Computed values

According to DFT-PBEsol, GaAl2P2As (space group P3m1) (at 1.5 GPa) has a volume of 20.8 Å³/atom.
At the DFT (r2SCAN) level, BO6RuSr2 (space group Fm-3m, cubic) (remark: not the ground state; without LO-TO splitting) shows a highest optical phonon frequency at Γ of 754 cm^-1.
According to DFT-PBEsol, CdPb2Sb4Zn (space group I-4, tetragonal) has a softest optical mode frequency at q = 0 (negative if unstable) of 29.31 cm^-1.
At the PET-OMAD-S (machine-learned potential) level, Ca5SSe4 (space group Immm, orthorhombic) shows a K0 of 51 GPa.
At the DFT-PBEsol level, Au5Ta (space group C2/m, monoclinic) (-1.5% biaxial strain in the (001) plane) shows a softest optical mode frequency at q = 0 (negative if unstable) of 33.28 cm^-1.
At the PET-OMAD-S (machine-learned potential) level, HfPtS2Te4Zr (space group Cm, monoclinic) (remark: doubtful: it includes the strain energy of another functional's geometry) shows an excess enthalpy over a mechanical mixture of Cm HfZrPtS6 and Cm HfZrPtTe6 of 77.54 meV/atom.
At the DFT (r2SCAN) level, HgMg3Se3Te (space group P3m1) (remark: without LO-TO splitting) shows a highest optical phonon frequency at Γ of 293 cm^-1.
At the DFT (r2SCAN) level, CaCdOTe (space group P6_3mc, hexagonal) shows a softest optical mode frequency at q = 0 (negative if unstable) of 39.63 cm^-1.